rev-vdW-DF2 gives the cyclic adsorbate cyclo[C(CH2CH3)CH2CH2CH2CH2] on a Ni(111) slab (remark: some starts fell apart, so it may be short-lived) a shortest bond from adsorbate C to surface Ni of 2.02 Å and a longest C-C bond length within the adsorbate of 1.55 Å.